DFT results

Task: estimate the r2SCAN meta-GGA result for Na₄Cu₂SbP in Amm2.
Answer: shear modulus 18 GPa and Young's modulus 45 GPa

Task: estimate the HSE06 hybrid DFT result for La6SnTe7 in P21.
Answer: calculated band gap 0.50 eV

Q: What does r2SCAN meta-GGA give for Tl₂ThTe₃ in C2/m?
A: The magnetic moment is 0.00 μB/atom.

Task: estimate the r2SCAN meta-GGA result for V₂W(010) surface in Cmme.
Answer: surface energy 2.98 J/m2

Task: estimate the r2SCAN meta-GGA result for LiAgMg₃Ge₂S₈ in P4̄.
Answer: volume 22.2 Å³/atom

Q: What does r2SCAN+rVV10 give for CdIr₂Se₄ in Fd3̄m?
A: The formation energy is -0.45 eV/atom.

Q: What does HSE06 hybrid DFT give for Ba₂SrBeO₄ in C2/c?
A: The calculated band gap is 4.30 eV.

Task: estimate the r2SCAN+rVV10, against HSE06's band edges result for the Hᵢ defect in AgZnInTe₃ in Cm.
Answer: defect's deepest level, from the nearer band edge 0.45 eV, defect's donor level, below the conduction-band bottom 0.45 eV, defect's acceptor level, above the valence-band top 0.57 eV and formation energy of interstitial H⁺ at the valence-band top 1.23 eV

Task: estimate the r2SCAN meta-GGA result for Tl₇HgRu₈O₂₈ in R3̄m.
Answer: density 8.97 g/cm³, energy above competing phases 0 meV/atom and cohesive energy 4.32 eV/atom

Q: What does r2SCAN meta-GGA give for a neutral Os vacancy in Er8Os5Cu3 in P4/mmm (Os-rich)?
A: The formation energy is 0.37 eV.

Q: What does r2SCAN meta-GGA give for the (150) surface of NbNiB in Cmcm (no spin)?
A: The surface energy is 2.93 J/m2.

Task: estimate the r2SCAN meta-GGA result for BaCuGa(101̄) surface in C2/m.
Answer: surface energy 0.62 J/m2